Simulation summary

compound & space group & system & functional & result \\
\hline
AuInTe2 & P3m1 & - & DFT (PBEsol) & length of lattice vector a 4.538 angstrom; length of lattice vector c 7.342 angstrom; mass per unit volume 7.191 g/cm^3; mean nearest-neighbour (NN) spacing 2.744 angstrom; minimum interatomic distance 2.660 angstrom \\
Ag2GaAlSe4 & I-4 & Cd substituting for Ga, 1 in 4 & DFT (PBEsol) & length of lattice vector a 5.911 angstrom; length of lattice vector c 11.25 angstrom; mean dopant–neighbour distance over the 4 closest atoms 2.600 angstrom; volume change per atom 1.105 % \\
Zn$_3$TeO$_6$ & R3 & - & DFT (r2SCAN) & length of lattice vector a 5.190 angstrom; length of lattice vector c 13.79 angstrom \\
NbMoSSe$_3$ & P3m1 & - & PBE+D3(BJ) & length of lattice vector a 3.321 angstrom; length of lattice vector c 12.43 angstrom \\
BiSbS$_2$I$_2$ & Pmc2$_1$ & - & PBE+D3(BJ) & length of lattice vector a 4.105 angstrom; b-axis length 10.15 angstrom; length of lattice vector c 8.449 angstrom; mass per unit volume 6.120 g/cm^3; mean nearest-neighbour (NN) spacing 2.766 angstrom; average interlayer spacing 10.15 angstrom \\
Mg$_2$SSe & I$\bar{4}$m2 & Cl substituting for S (Cl$_{S}$), substitution level 1/8 & DFT (PBE) & length of lattice vector a 8.310 angstrom; length of lattice vector c 11.75 angstrom; mean dopant–neighbour distance over the 4 closest atoms 2.694 angstrom; volume change per atom 1.773 % \\
Sn$_3$S$_5$Se & P3m1 & As substituting for S (As$_{S}$) (site 2 of 5), substitution level 1/20 & PBE+D3(BJ) & length of lattice vector a 3.703 angstrom; length of lattice vector c 17.52 angstrom; mean dopant–neighbour distance over the 3 closest atoms 2.730 angstrom; volume change per atom -0.170 % \\
WMoS$_2$Te$_2$ & P$\bar{6}$m2 & Cl substituting for S (Cl$_{S}$), substitution level 1/8 & rev-vdW-DF2 & length of lattice vector a 3.367 angstrom; length of lattice vector c 13.17 angstrom; mean dopant–neighbour distance over the 3 closest atoms 2.553 angstrom; volume change per atom 1.129 % \\
AlP & I$\bar{4}$m2 & Ge substituting for P (Ge$_{P}$), -0.8% (001) epitaxial strain, dopant fraction 1/27 & DFT (PBE) & length of lattice vector a 3.866 angstrom; length of lattice vector c 5.593 angstrom; mean dopant–neighbour distance over the 4 closest atoms 2.456 angstrom; volume change per atom 0.673 % \\
wurtzite SiC & - & Ga substituting for Si (Ga$_{Si}$), x_Ga = 5.56% & DFT (PBEsol) & length of lattice vector a 3.090 angstrom; length of lattice vector c 5.089 angstrom; volume change per atom 1.228 % \\
Ru$_3$IrO$_8$ & Cmmm & Cr substituting for Ru (Cr$_{Ru}$) (site 2 of 2), substitution level 1/6 & DFT (PBE) & length of lattice vector a 6.394 angstrom; b-axis length 6.393 angstrom; length of lattice vector c 6.233 angstrom; mean dopant–neighbour distance over the 6 closest atoms 1.948 angstrom; volume change per atom -0.992 % \\
Re$_3$Al & Cmcm & - & DFT (r2SCAN) & length of lattice vector a 2.819 angstrom; b-axis length 10.99 angstrom; length of lattice vector c 7.574 angstrom \\
Au$_3$TaS$_2$Te$_2$ & Cmm2 & Nb substituting for Ta (Nb$_{Ta}$), (010) biaxial strain ε$_∥$ = -0.8% (ordered-cell indexing), 1 of 4 sublattice sites & DFT (LDA) & length of lattice vector a 8.106 angstrom; b-axis length 8.745 angstrom; length of lattice vector c 5.881 angstrom; mean dopant–neighbour distance over the 2 closest atoms 2.327 angstrom; volume change per atom -0.086 % \\
Co & - & (0001) film, about 8 Å thick & DFT (PBEsol) & length of lattice vector a 2.452 angstrom; mean nearest-neighbour (NN) spacing 2.384 angstrom; vertical distance between the top and bottom atoms 5.875 angstrom \\
Cd$_3$SSe$_2$ & P3m1 & Sb substituting for Cd (Sb$_{Cd}$) (site 6 of 6), substitution level 1/18 & DFT (PBEsol) & length of lattice vector a 4.249 angstrom; length of lattice vector c 21.07 angstrom; mean dopant–neighbour distance over the 4 closest atoms 2.809 angstrom; volume change per atom 1.372 % \\
SnSi3 & R3m & As substituting for Sn, 14.3% As & DFT (r2SCAN) & length of lattice vector a 4.006 angstrom; length of lattice vector c 19.84 angstrom; mean dopant–neighbour distance over the 4 closest atoms 2.426 angstrom; volume change per atom -2.183 % \\